Task: estimate the PBE result for Sn2SbAuS5 (space group P3m1).
Answer: average DOS within approximately ±0.2 eV of the Fermi level 0.510 states/eV per atom

Task: estimate the PBEsol result for Ga3P2Sb (space group P3m1) (-2% biaxial strain in the (0001) plane).
Answer: average DOS within approximately ±0.2 eV of the Fermi level 0.075 states/eV per atom, elastic strain energy 9.588 meV atom⁻¹ and mean in-plane stress σ_∥ (positive = tensile) -3.278 GPa